Calculated properties

Within MACE-MPA-0 (machine-learned potential), a neutral vacant Sc site in rhombohedral ScAlO3 [R3c, rhombohedral] (40-atom cell, from the pure elements) is found to have a formation enthalpy of 12.42 eV.